{"compound": "triclinic C18H15Cl2NO3", "space_group": "P-1, #2", "method": "r²SCAN+rVV10", "energy above hull (E_hull) [meV per atom]": 297, "cohesive energy (E_coh) [eV per atom]": 5.00, "mass density [g/cm3]": 1.49}
{"compound": "trigonal Bi2Se2IBr", "space_group": "P3m1, #156", "method": "HSE06 hybrid DFT", "calculated minimum direct band gap [eV]": 1.80, "calculated electronic band gap Eg with SOC included [eV]": 0.82, "calculated smallest direct gap including spin–orbit coupling (SOC) [eV]": 0.85}